{"formula": "intermetallic Fe2CoNi3", "sg": "Cmmm, orthorhombic", "case": "(100) facet, 5.2 Å thick layer", "xc": "r2SCAN", "net magnetization [μB/atom]": 1.7}